Simulation summary

Within r2SCAN+rVV10, tricarbonyl(trimethylenemethane)ruthenium adsorbed on hydroxylated (0001) surface of wurtzite ZnO with 5.6 bridging OH groups per nm² (slab cell with a surface area of 1.08 nm²) (remark: a lower, reacted state exists; includes a rearrangement of the surface; the polar slab has an unscreened field) is found to have a minimum interatomic distance between H of the adsorbed molecule and Zn of the substrate surface of 2.56 Å and an adsorbate net charge from Bader analysis of -0.05 e.